{"formula": "Te2SO7", "sg": "Pmn21", "xc": "r2SCAN", "remark": "signs depend on the cell's orientation", "second-order NLO tensor element d33 [pm/V]": -4.39, "second-order NLO tensor element d31 [pm/V]": -3.03, "second-order NLO tensor element d32 [pm/V]": 0.96}
{"formula": "HP-bismuth trioxide", "sg": "P31c", "xc": "r2SCAN", "remark": "signs depend on the cell's orientation", "second-order NLO tensor element d33 [pm/V]": -20.9, "second-order NLO tensor element d11 [pm/V]": 5.15, "second-order NLO tensor element d31 [pm/V]": 3.30}
{"formula": "benitoite-type BaSnSi3O9", "xc": "r2SCAN", "remark": "signs depend on the cell's orientation", "second-order NLO tensor element d22 [pm/V]": 0.60}
{"formula": "MgInAlTe4", "sg": "I-4", "xc": "r2SCAN", "remark": "signs depend on the cell's orientation", "second-order NLO tensor element d14 [pm/V]": 49.2, "second-order NLO tensor element d31 [pm/V]": -17.0}
{"formula": "GaNb(PO4)2(SO4)", "sg": "Cc", "xc": "r2SCAN", "remark": "signs depend on the cell's orientation", "second-order NLO tensor element d33 [pm/V]": -3.21, "second-order NLO tensor element d31 [pm/V]": 2.03, "second-order NLO tensor element d11 [pm/V]": 2.01, "second-order NLO tensor element d12 [pm/V]": -1.99, "second-order NLO tensor element d32 [pm/V]": 1.63, "second-order NLO tensor element d13 [pm/V]": -1.23}
{"formula": "Mg3Ti2O7", "sg": "Cmc21", "xc": "r2SCAN", "remark": "signs depend on the cell's orientation", "second-order NLO tensor element d33 [pm/V]": -12.1, "second-order NLO tensor element d32 [pm/V]": -3.00, "second-order NLO tensor element d31 [pm/V]": -0.61}
{"formula": "ZnBeTe2", "sg": "Pmn21", "xc": "r2SCAN", "remark": "signs depend on the cell's orientation", "second-order NLO tensor element d33 [pm/V]": 32.6, "second-order NLO tensor element d32 [pm/V]": -10.2, "second-order NLO tensor element d31 [pm/V]": -9.27}
{"formula": "ordered Ba1.5Sr0.5CaMoO6", "sg": "P-4m2", "xc": "r2SCAN", "remark": "signs depend on the cell's orientation", "second-order NLO tensor element d31 [pm/V]": 0.26}
{"formula": "ordered Mg0.5Cd0.5S", "sg": "I-42d", "xc": "r2SCAN", "remark": "signs depend on the cell's orientation", "second-order NLO tensor element d14 [pm/V]": 6.65}
{"formula": "calcium hafnate (CaHfO3)", "sg": "P4mm", "xc": "r2SCAN", "remark": "signs depend on the cell's orientation", "second-order NLO tensor element d31 [pm/V]": 2.74, "second-order NLO tensor element d33 [pm/V]": 1.62}
{"formula": "ordered Cd0.5Zn0.5GeP2", "sg": "I-4", "xc": "r2SCAN", "remark": "signs depend on the cell's orientation", "second-order NLO tensor element d14 [pm/V]": 111, "second-order NLO tensor element d31 [pm/V]": 3.44}
{"formula": "cubic rubidium perchlorate", "xc": "r2SCAN", "remark": "signs depend on the cell's orientation", "second-order NLO tensor element d14 [pm/V]": -0.44}